{"compound": "ZrTi3Zn4", "space_group": "P4mm", "method": "DFT (PBEsol)", "c33 [GPa]": 163.7, "c44 [GPa]": 78.70, "νH": 0.295, "longitudinal sound velocity vl (polycrystalline) [km/s]": 5.296, "aggregate shear-wave velocity VS [km/s]": 2.855, "Debye temperature (elastic) [K]": 377.9}
{"compound": "RbNa2H3", "space_group": "Immm", "method": "r2SCAN meta-GGA", "unit cell dimension a [angstrom]": 3.874, "b [angstrom]": 4.753, "lattice parameter c [angstrom]": 11.95, "mass density [g/cm3]": 2.029, "average nearest-neighbour interatomic distance [angstrom]": 2.412}
{"compound": "CdInGaSnAs4", "space_group": "I-4", "method": "r²SCAN+D3(BJ)", "remark": "doubtful: it includes the strain energy of another functional's geometry", "enthalpy of formation [eV per atom]": -0.29}
{"compound": "CRuTiW", "space_group": "P-6m2, #187", "method": "WC", "cell volume per atom [Å^3/atom]": 12.5}
{"compound": "MgCdZn4Te6", "space_group": "P3m1", "method": "PET-OMAD-S (machine-learned potential)", "c44 [GPa]": 15.45, "νH": 0.316, "longitudinal sound velocity vl (polycrystalline) [km/s]": 3.568, "aggregate shear-wave velocity VS [km/s]": 1.852, "Debye temperature (elastic) [K]": 198.9}
{"compound": "CsSbSn", "space_group": "R3m, #160", "method": "r2SCAN meta-GGA", "calculated Eg^dir [eV]": 0.492}
{"compound": "BiSSbTe2", "space_group": "Cm, #8", "system": "-2% uniaxial strain along [010]", "method": "r²SCAN+D3(BJ)", "unit cell dimension a [angstrom]": 20.42, "b [angstrom]": 4.116, "lattice parameter c [angstrom]": 7.335, "mass density [g/cm3]": 6.698, "average nearest-neighbour interatomic distance [angstrom]": 2.885, "shortest Te–X distance (X in the first shell) [angstrom]": 2.918}
{"compound": "BAl4As4Sb", "space_group": "I-4m2", "method": "DFT (PBEsol)", "remark": "without LO-TO splitting", "ω_max(Γ) [cm^-1]": 552}
{"compound": "Sb2SnSrZn", "space_group": "Cmc2_1, #36", "method": "PET-MAD-S 1.6 (machine-learned potential)", "compression modulus [GPa]": 39}
{"compound": "AsRbZn", "space_group": "P6_3/mmc, #194", "method": "r2SCAN meta-GGA", "cell volume per atom [Å^3/atom]": 28.3}
{"compound": "AlGeNi", "space_group": "F-43m, #216", "system": "at 16 GPa", "method": "HSE06 hybrid DFT", "N(E) within ~0.2 eV of EF [states/eV per atom]": 0.252, "average electron speed at the Fermi level [10⁵ m/s]": 11.60}
{"compound": "Cd4Mg2SSeTe4", "space_group": "C2, #5", "method": "HSE06 hybrid DFT", "calculated E_gap [eV]": 1.27}
{"compound": "Al2InN3", "space_group": "Imm2, #44", "system": "+1% biaxial strain in the (010) plane", "method": "r2SCAN meta-GGA", "elastic strain energy [meV atom⁻¹]": 2.697, "⟨σ∥⟩ (tension positive) [GPa]": 3.815}
{"compound": "BaO3SSr5Te2", "space_group": "Cm, #8", "method": "DFT (PBEsol)", "lowest optical-branch frequency at the BZ center (negative for an imaginary mode) [cm^-1]": 38.40}
{"compound": "ordered CaGeTe0.5Se1.5", "space_group": "Pm, #6", "method": "PET-MAD-S 1.6 (machine-learned potential)", "enthalpy of formation [eV per atom]": -1.11}
{"compound": "MgNa2STe2Zn", "space_group": "Cm, #8", "method": "DFT (PBEsol)", "Hill-averaged shear modulus GH [GPa]": 9.67, "isotropic Young's modulus in the Voigt–Reuss–Hill (VRH) scheme [GPa]": 25.58, "νH": 0.323, "longitudinal sound velocity vl (polycrystalline) [km/s]": 3.124, "aggregate shear-wave velocity VS [km/s]": 1.597}